First-principles data

We ran PBEsol (partly with r2SCAN force constants) + T-matrix and Boltzmann transport on the B_Ga defect in α-gallium nitride (charge q = 0, n_def = 1×10²⁰ cm⁻³) (remark: the same calculation in r2SCAN missed its lab check; from a small supercell, whose images affect the defect strongly) and found that its lattice thermal conductivity at 300 K (perpendicular to c) is 148 W/(m K) and its lattice thermal conductivity at 300 K (along c) is 142 W/(m K).
We ran rev-vdW-DF2 on the CH₂C(O)O/Mo(110) adsorption system and found that its net Bader charge on the adsorbate is -1.23 e, its work function change on adsorption (one adsorbate per 1.12 nm²) is -0.20 eV and its highest harmonic wavenumber of the adsorbate is 3152 cm-1.
When the reactant complex of the gas-phase ligand exchange Al(CH3CH(CH3)O)(CH3)2 + Zn(C2H5)2 → Al(C2H5)(CH3)2 + Zn(CH3CH(CH3)O)(C2H5) (2S+1 = 1) is calculated with PW6B95-D3(BJ)//ωB97X-D3(BJ) (remark: not checked against measurements), the enthalpy at 298 K relative to the separated reactants is -54.4 kJ/mol.
When MoCl5 adsorbed on a full inhibitor layer of CF3COOH (bound by CF3COOH + OH* → C2O2F3* + H2O; 3.4 per nm²), less one molecule per cell, on OH-terminated amorphous SiO₂ (4.1 OH nm⁻²) (supercell area of 1.45 nm²) is calculated with r2SCAN+rVV10 (remark: one patch of a glass that a learned potential made; the slab has a lower form), the shortest distance from the molecule's Cl to an inhibitor's C is 3.22 Å, the height of the precursor's Mo above the undisturbed layer's top heavy atom is -1.2 Å and the net Bader charge of the adsorbed molecule is 0.03 e.
When chlorine-modified amorphous HfO₂ in which 3.3 out of 6.7 OH per nm² have been substituted by Cl (cell area 1.20 nm²) is calculated with r2SCAN+rVV10 (remark: a rebuilt layer, which a real surface needn't reach; from a provisional projection; one patch of a glass that a learned potential made), the mean ICOHP of the intact back bonds to O before the modification (surface Hf bonded to 1 Cl of the added atoms) is -4.40 eV and the mean ICOHP of the intact back bonds to O after the modification (surface Hf bonded to 1 Cl of the added atoms) is -4.40 eV.
When the S_O defect in IGZO (P2/m, no. 10) (cation-ordered structure, O site coordinated by 3 In + 1 Zn (mean distance 2.12 Å), total magnetic moment 0 μB for q = +4 and 1 μB for q = +3) is calculated with r²SCAN (remark: it has rearranged away from the named sites; one charge is never the lowest (negative U); an unsure charge correction; one vibration describes it poorly; such barriers missed their lab check, and real ones can be far lower), the classical capture barrier from the configuration-coordinate curves (hole capture at charge +3) is 0.38 eV.
We ran r2SCAN+rVV10 on an F atom (bonded to 2 Al of the surface) of reacted NF3 (split into NO (with O from the slab, with no bond to the surface) and 3 × F (on Al)) on a-Al₂O₃ (7.2 F/nm²) (at a coverage of 0.90/nm²) (remark: one small patch, and a learned potential made the glass; the surface is metastable, as it has a lower form; other products may be lower) and found that its shortest bond length F-Al (to the surface) is 1.85 Å, its longest bond length F-Al (to the surface) is 1.89 Å and its height above the adsorbate-free surface's top heavy atom is -1.7 Å.
We ran r2SCAN-D4//ωB97X-D3(BJ) on the gas-phase dissociative electron attachment e⁻ + Os(OH) → Os + OH⁻ (remark: not checked against measurements; includes a large, rough spin-orbit shift) and found that its thermochemical threshold energy at 0 K is 2.39 eV.
We ran transition-state theory on r2SCAN+rVV10 on the reaction O-H* + Ru(C6H6)(chd) → O-Ru(C6H6)(chd·H)* (Ru(C6H6)(chd) = (benzene)(1,3-cyclohexadiene)ruthenium) on OH-terminated amorphous TiO₂ (4.1 OH nm⁻²) (1.46 nm² surface unit cell, gas-phase pressure of 10 Pa) (remark: this method missed its lab check on sticking probabilities; a lower path may exist; one patch of a glass that a learned potential made) and found that its Arrhenius activation energy of the reaction from the adsorbed state (250 °C) is 0.40 eV, its log10 of the prefactor of the reaction from the adsorbed state in s⁻¹ (250 °C) is 11.8, its log10 of the rate constant of the reaction from the adsorbed state in s⁻¹ (250 °C) is 7.9, its log10 of the reverse rate constant in s⁻¹ (250 °C) is 6.5 and its log10 of the forward rate per site in s⁻¹, ignoring the reverse reaction (250 °C) is 3.6.
When the recoil ejection of F from the surface of (100) silicon substrate, originally bare with buckled dimers in a p(2×2) pattern, that has taken up 6.8 × 10¹⁴ HF/cm² (8.629 eV primary knock-on atom F in the topmost position, 1 F–Si bond to the slab, directed along the normal toward vacuum, 1.18 nm² cell, 0 K, one simulation) is calculated with r2SCAN molecular dynamics, the magnetic moment within the F's atomic spheres (at 5.96 fs) is 0.00 μB, the magnetic moment within the F's atomic spheres (at 12.88 fs) is 0.00 μB, the magnetic moment within the F's atomic spheres (at 21.25 fs) is 0.00 μB, the magnetic moment within the F's atomic spheres (at 30.25 fs) is 0.39 μB, the magnetic moment within the F's atomic spheres (at 42.25 fs) is 0.50 μB and the magnetic moment within the F's atomic spheres (at 57.25 fs) is 0.56 μB.
We ran harmonic transition-state theory on optB88-vdW//rev-vdW-DF2 on the reaction IrI3* → IrI2* + I* on Si-terminated IrSi(011) (axes b < a < c) (remark: the same calculation in rev-vdW-DF2 missed its lab check on barriers) and found that its log10 of the forward rate constant in s⁻¹ (200 °C) is 8.5, its log10 of the forward rate constant in s⁻¹ (300 °C) is 9.2, its log10 of the forward rate constant in s⁻¹ (400 °C) is 9.6 and its log10 of the backward rate constant in s⁻¹ (300 °C, per site at unit coverages) is 4.6.
When the F-adatom defect on free-standing monolayer GeS in the puckered phase is calculated with HSE (remark: not checked against measurements), the binding energy of the free neutral atom to the sheet (positive if bound) is 2.94 eV.